Calculations on trigonal Mo2IrO6 (space group P-3m1, trigonal) with HSE06 (remark: not the ground state; without LO-TO splitting) yield a highest zone-center phonon frequency of 651 cm-1. Calculations on tetragonal WCo2Ni (space group P4/mmm, tetragonal) (uniaxial [001] strain of +2.4%, laterally clamped) with r2SCAN (remark: doubtful: the average over energy may be far from the value at the Fermi level itself, and can even change the other way) yield a density of states within about 0.2 eV of the Fermi level of 0.527 states/eV per atom. With PBEsol, we obtain for trigonal RuCoPbO6 (space group P312, trigonal) a volume of 12.0 Å³/atom. With PET-MAD-S 1.6 (machine-learned potential), we obtain for monoclinic Pb5SnS5Se (space group Pm, monoclinic) (uniaxially strained by -1% along [100]) a volume of 27.1 Å³/atom. Calculations on MnFe2PtNi4 (space group P4/mmm) with HSE06 (remark: doubtful: it includes the strain energy of another functional's geometry) yield a formation energy of -0.20 eV/atom. With PBEsol, we obtain for orthorhombic Ca2Ir2Al (space group Immm, orthorhombic) (uniaxially strained by +0.75% along [001]) a volume of 20.2 Å³/atom. Calculations on orthorhombic LiCdCl3 (space group Cmc21, orthorhombic) (in the LiZnCl3 lattice) with r2SCAN+D3(BJ) yield a computed smallest direct gap of 3.916 eV. Calculations on tetragonal Ti2MnFeIr2Al2 (space group P-4m2, tetragonal) with r2SCAN yield a computed band gap of 0.00 eV. With PBEsol, we obtain for In2Al3N5 (space group C2/m) (+1% biaxial strain in the (001) plane) a hole mass (harmonic mean over directions) of 0.587 m_e, an energy relative to the unstrained cell of 2.375 meV/atom and a mean in-plane stress, positive in tension of 3.851 GPa. Calculations on trigonal SnW2O8 (space group P-3m1, trigonal) with rev-vdW-DF2 yield a volume of 16.0 Å³/atom. Calculations on tetragonal Au5Al2 (space group I4/mmm, tetragonal) (P = 2.5 GPa) with r2SCAN yield a reflectance at 589 nm of 66.80 %, an extinction coefficient at 589 nm of 3.656, a refractive index at 193 nm of 1.476 and an extinction coefficient at 193 nm of 1.449. With optB88-vdW+SOC, we obtain for Ta3FeCo7Sn (space group R3m) a density of states within about 0.4 eV of the Fermi level of 1.282 states/eV per atom, a largest spin moment on one atom of 1.499 μB and a largest orbital moment on one atom, in size of 0.105 μB. Calculations on trigonal ZrTiSe2Te2 (space group P-3m1, trigonal) with rev-vdW-DF2 yield a density of states within about 0.2 eV of the Fermi level of 0.342 states/eV per atom. Calculations on tetragonal TeO3 (space group P-421c, tetragonal) (P = 2 GPa) with r2SCAN+D3(BJ) yield a density of 6.228 g/cm³, a mean distance to the nearest neighbour of 1.866 Å and a mean distance from the Te site to its 4 nearest neighbours of 1.886 Å. Experiment gives TeO3 (R-3c) at ambient pressure a density of 5.07 g/cm³. Calculations on cubic Ni7Sb (space group Fm-3m, cubic) with PET-OMat-S (machine-learned potential) yield a shear modulus (Hill average) of 66.21 GPa, a Young's modulus (Hill average) of 176.7 GPa, an elastic constant C11 of 232.9 GPa, an elastic constant C12 of 150.0 GPa, an elastic constant C44 of 90.67 GPa and a Poisson's ratio (Hill average) of 0.334. Calculations on orthorhombic MgHgZnTe3 (space group Imm2, orthorhombic) with PBEsol yield a mean electron effective mass of 0.07 m_e.